Calculated properties

When monoclinic NaC2N2Br (No. 12) is calculated with TASK (remark: doubtful), the directionally averaged hole effective mass (harmonic mean) is 1.845 m_0. When Pb5SSe3Te (I4mm) is calculated with r2SCAN+SOC, the theoretical Eg (direct) is 0.325 eV. We ran SevenNet-0 (machine-learned potential) on trigonal CdBe5S4Te2 (No. 156) (remark: without LO-TO splitting) and found that its top zone-centre optical mode is 630 cm⁻¹. We ran rev-vdW-DF2 on hexagonal NaSnAs (No. 186) and found that its formation energy from the elements is -0.33 eV per atom. We ran BLYP on rhombohedral Ti2PdN (No. 160) and found that its N(E) within ~0.2 eV of EF is 0.897 states/eV per atom and its mean Fermi speed is 2.196 10⁵ m/s. We ran RPA@r2SCAN on cubic Ca2SiGeO6 (No. 225) and found that its formation energy from the elements is -2.79 eV per atom. We ran HISS+SOC on tetragonal Ta2Zr2GeSi (No. 99) and found that its N(E) within ~0.2 eV of EF is 0.399 states/eV per atom. We ran hybrid DFT (HSE06) on tetragonal HfCo3Zn2 (No. 123) (in the VCo3Zn2 lattice) and found that its N(E) within ~0.2 eV of EF is 0.305 states/eV per atom. We ran GW (G0W0 from r2SCAN) on CaGa2P2O7 (R32) (on the lattice of CaGa2As2O7) and found that its theoretical band gap is 5.77 eV. When tetragonal CaPt2BP (No. 107) is calculated with DFT (r2SCAN), the ρ × λ parallel to the c axis is 14.11 10⁻¹⁶ Ω m². When Cu3SbS4 (P-43m) (-1.2% uniaxial strain along [111]) is calculated with DFT (r2SCAN), the wavenumber of the lowest-lying optical phonon at the Brillouin zone centre (negative if imaginary) is 74.29 cm⁻¹. When CaZnSi2N4 (I-4) is calculated with DFT (PBEsol) (remark: doubtful), the directionally averaged hole effective mass (harmonic mean) is 3.065 m_0.